Simulation summary

## Li2RbBrCl2 [Immm, No. 71], [010] axis strained by +1.6%, remaining dimensions unchanged
HSE06+BSE results
binding energy of the first direct exciton: 0.891 eV
spectral position of the lowest-energy bright exciton: 5.151 eV
BSE refractive index at 589 nm: 1.823

## Pd7Ti [P-6m2, No. 187]
r²SCAN results
cell volume per atom: 14.9 Å3/atom

## GeSc2HfO6 [P-6m2, No. 187]
LDA results
density of states within about 0.2 eV of the Fermi energy: 0.163 states/eV per atom

## MgSr2H6 [P-3m1, No. 164], -1% [11-20] uniaxial strain
vdW-DF-cx results
remark: doubtful
directional harmonic mean hole mass ⟨1/mh*⟩⁻¹: 0.781 m₀

## calcium carbide (CaC2) [I4/mmm, No. 139], -1.2% isotropic strain within the (110) plane
GLLB-SC results
calculated minimum direct band gap: 3.807 eV

## Hf2TiCrN4 [Pmm2], +1.6% biaxial strain in the (100) plane
LDA results
total magnetic moment per atom: 0.24 Bohr magnetons per atom

## TaLaBa2O6 [C2/m, No. 12]
r²SCAN results
cell volume per atom: 16.2 Å3/atom

## NiSbO2 [C2221, No. 20], AFM stacking of FM (001) layers
HSE results
maximum site-projected spin moment: 1.010 μB

## dicobalt boride (Co2B) [I4/mcm, No. 140], at 7.5 GPa
r²SCAN results
total magnetic moment per atom: 0.87 Bohr magnetons per atom
measured: Co2B (Al2Cu type, I4/mcm) at ambient pressure: saturation moment per atom = 0.507 μB (bulk magnetic measurements)

## Mg2STe [I-42d, No. 122]
LDA results
elastic stiffness coefficient c33: 58.33 GPa
elastic stiffness coefficient c44: 21.62 GPa
ν (Hill average): 0.364
isotropic aggregate VP: 4.572 km s⁻¹
speed of sound (shear waves, polycrystal): 2.116 km s⁻¹
elastic Debye temperature θD: 236.2 K

## CdHg2Zn3Se6 [Pmm2]
evGW0@r2SCAN results
energy at which optical absorption first reaches 10 per micrometre: 2.622 eV
reflectivity R(λ = 589 nm): 22.56 %
refractive index n (λ = 589 nm): 2.764
extinction coefficient k at 589 nm: 0.332
refractive index n (λ = 193 nm): 2.378
extinction coefficient k at 193 nm: 2.131

## Cr4V9 [R-3m, No. 166], in the V9W4 lattice
r²SCAN results
remark: doubtful
total magnetic moment per atom: 0.02 Bohr magnetons per atom

## rubidium tetrafluoroaluminate (RbAlF4) [P4/mbm, No. 127]
GGA-PBEsol results
mean electronic dielectric constant ε∞: 2.105
isotropically averaged refractive index n(λ → ∞): 1.451
linear birefringence (e-ray index minus o-ray index): -0.013

## ZnAuAgSiS4 [I-4, No. 82], -1% isotropic strain within the (001) plane
GGA-PBEsol results
cell volume per atom: 20.0 Å3/atom

## GaCd2CuS4 [Pmn21, No. 31], in the CuCd2GaSe4 lattice
GGA-PBEsol results
50th-percentile optical transition energy: 4.048 eV

## Ba3GeS4 [P4/mmm, No. 123], in the Ba3SnS4 lattice
WC results
calculated minimum direct band gap: 1.368 eV

## Ga4Mn [Im-3m, No. 229], -1% isotropic strain within the (110) plane
SevenNet-0 (machine-learned potential) results
remark: not the ground state
cell volume per atom: 17.5 Å3/atom

## In2SeS [R3m]
rev-vdW-DF2 results
enthalpy of formation: -0.54 eV/atom

## Hf2Zr2NbS10 [P3m1], at 0.5 GPa
r2SCAN+D3(BJ) results
calculated VBM–CBM gap: 0.00 eV

## GeSi2O6 [C222], +1.6% biaxial strain in the (001) plane, other dimensions held
HSE06@PBE results
calculated VBM–CBM gap: 6.45 eV

## BiSn3Pd4Ba2 [P-4m2, No. 115]
HISS results
calculated VBM–CBM gap: 0.00 eV

## Sn7Ge4C [P3m1]
r²SCAN results
density of states within about 0.4 eV of the Fermi energy: 0.180 states/eV per atom

## CuCoTi [I4mm, No. 107], at 7.5 GPa
PBEsol+DMFT results
calculated VBM–CBM gap: 0.00 eV

## HfAg2Rb2Te4 [C2/m, No. 12], +2% equibiaxial strain in (001), other strain components zero
r²SCAN results
average nearest-neighbor distance: 3.062 Å
min. Hf–1NN distance: 2.937 Å
longest Hf–neighbour distance in the first coordination sphere: 2.984 Å

## MgCdZn4O6 [P3], -3% biaxial strain in the (0001) plane
HSE results
calculated minimum direct band gap: 2.523 eV
energy difference ΔE with respect to the unstrained lattice: 15.54 meV per atom
average in-plane normal stress (+ tensile, − compressive): -6.592 GPa

## MnNbTa [Imma, No. 74], ferromagnetic configuration
GGA-PBEsol results
a-axis length: 5.126 Å
b-axis lattice constant: 5.261 Å
lattice parameter c: 6.892 Å
theoretical density: 11.75 g/cm^3
average nearest-neighbor distance: 2.623 Å

## Co2W [Fd-3m, No. 227], ferromagnetic configuration
WC results
remark: doubtful: it includes the strain energy of another functional's geometry
enthalpy of formation: -0.03 eV/atom

## CoNb7 [Pm-3, No. 200]
GGA-PBEsol results
density of states within about 0.2 eV of the Fermi energy: 1.189 states/eV per atom

## CdLi2Si [Fm-3m, No. 225]
LDA results
elastic stiffness coefficient c44: 63.08 GPa
ν (Hill average): 0.305

## Al5Cu2NiIr2 [Cm, No. 8], -3% isotropic strain within the (010) plane
HSE12s results
density of states within about 0.2 eV of the Fermi energy: 0.318 states/eV per atom

## NbF4 [I4/mmm]
rVV10 results
elastic stiffness coefficient c33: 37.20 GPa
elastic stiffness coefficient c44: 19.15 GPa
ν (Hill average): 0.205

## AlInZn3Se6 [R3, No. 146], -1.5% isotropic strain within the (0001) plane
HSE results
energy at which optical absorption first reaches 10 per micrometre: 3.833 eV
reflectivity R(λ = 589 nm): 19.29 %
refractive index n (λ = 589 nm): 2.566
extinction coefficient k at 589 nm: 0.000
refractive index n (λ = 193 nm): 2.508
extinction coefficient k at 193 nm: 1.768